First-principles data

With DFT-HSE06, we obtain for Ag₂HgSiO₄ (space group I4̄, No. 82) (remark: doubtful) a calculated smallest direct gap of 1.656 eV.